Calculated properties

At the PET-MAD-S 1.6 (machine-learned potential) level, CsScCdBr6 (P312) shows an elastic stiffness c44 of 6.44 GPa, a νH of 0.339, a polycrystalline longitudinal sound velocity of 2.650 km/s, a shear sound speed (polycrystalline) of 1.308 km/s and a θD^el of 129.1 K.